At the PBEsol+DMFT level, a neutral B vacancy defect in Co9B2Ge4 in I-42m, No. 121 (30-atom supercell) shows a largest paramagnetic-state d-shell local moment at long times of 0.390 Bohr magnetons and a largest instantaneous d-shell moment m_inst of 1.460 Bohr magnetons.
At the PBEsol+DMFT level, iron germanide (Fe13Ge3) in Pm-3m, No. 221 shows a largest paramagnetic-state d-shell local moment at long times of 2.419 Bohr magnetons and a largest instantaneous d-shell moment m_inst of 2.648 Bohr magnetons.
At the PBEsol+DMFT level, the Fe-Al compound Fe3Al in I4/mmm, No. 139 shows a largest paramagnetic-state d-shell local moment at long times of 2.201 Bohr magnetons and a largest instantaneous d-shell moment m_inst of 2.533 Bohr magnetons.
At the PBEsol+DMFT level, Mn in Pm-3n, No. 223 shows a largest paramagnetic-state d-shell local moment at long times of 0.598 Bohr magnetons, a largest instantaneous d-shell moment m_inst of 2.094 Bohr magnetons and a mass enhancement m*/m of 1.735.